Simulation summary

Compound & Symmetry & Functional & Computed band gap [eV] \\
\hline
VReNi₃Si & R3m, no. 160 & r2SCAN & 0.0 \\
MnF₃ (manganic fluoride) & C2/m, no. 12 & r²SCANh & 3.3 \\